Computed values

Calculations on the (100) surface of Cd$_{4}$MnS$_{4}$Se (No. 82) (d$_{slab}$ = 9.2 Å) with PBEsol yield a conduction band minimum below the vacuum level of 4.26 eV.
With HSE06, we obtain for the (100) surface of NiBi$_{4}$ (No. 125) (d$_{slab}$ = 13.0 Å) (remark: doubtful: it includes the strain energy of another functional's geometry) a γ$_{surf}$ of 0.34 J/m^2.